Computed values

Calculations on the CsCl-type CoGa (110) surface with RPBE yield an adsorption energy of O by RPBE of 0.307 eV. With the study of a defect (r²SCAN, against HSE06's band edges, with one trapped carrier's self-interaction removed), we obtain for As on the Si site (As_Si) in Be2GeN4Si (space group I-4) a defect's formation energy in mid-gap, under the growth that favours it of 1.59 eV. Calculations on chalcopyrite silver aluminum telluride with r²SCANh yield a calculated least direct gap of 2.25 eV, a calculated band gap with spin-orbit coupling of 2.07 eV, a density of 5.29 g/cm³ and an energy above competing phases of -55 meV/atom. Experiment gives it a band gap of 2.35 eV (chalcopyrite) and a band gap of 2.27 eV. Calculations on Ag2C2O6Zn (space group R-3) with TASK yield a calculated excess of the least direct gap over the band gap in TASK of 0.38 eV. Calculations on the Cd-Sn-Bi compound CdSnBi2 (space group I-42d) with r²SCAN yield a density of 7.04 g/cm³, an energy above competing phases of 44 meV/atom, a cohesive energy of 2.18 eV/atom and a states at Fermi level of 0.04 per eV per atom. With r²SCAN+rVV10, we obtain for the (110) surface of LiCaSb (space group F-43m) a surface energy of 0.5 J/m2. With r²SCAN+rVV10, we obtain for Al2BeN4Si (space group Pmn21) (spin-paired calculation) an energy of formation of -1.5 eV/atom. Calculations on the (010) surface of Tm-Ni-In compound Tm5Ni2In4 (space group Pbam) with r²SCAN (remark: on (010), S next to Tm, H to In and Tm) yield an energy of H2S's fragments side by side in r2SCAN of -3.08 eV. Calculations on As3Ge3K (space group Pnma) with r²SCAN yield a static permittivity that screens a point charge of 11.3. Calculations on the barium manganese niobium oxide Ba8MnNb7O28 (space group Cm) with r²SCAN yield a volume of 20 Å³/atom. Calculations on AsIn5P4 (space group I-4) with r²SCAN+rVV10 yield a volume of 26 Å³/atom. Calculations on Pt9Ag17P (space group R3m) (no spin) with r²SCAN yield an energy of formation of -0.1 eV/atom. With r²SCAN+rVV10, we obtain for the (0001) surface of GST124 (GeSb2Te4) (space group R3m) a surface energy of 0.2 J/m2. With r²SCAN+rVV10, we obtain for HIK2S (space group P21/m) a volume of 31 Å³/atom. With r²SCAN, we obtain for the potassium sodium sulfide KNaS2 (space group P-62m) an electronic permittivity by r2SCAN of 3.16. With r²SCAN, we obtain for the manganese nickel arsenide MnNiAs (space group Pnma) a shear modulus of 40 GPa and a Young's modulus of 108 GPa.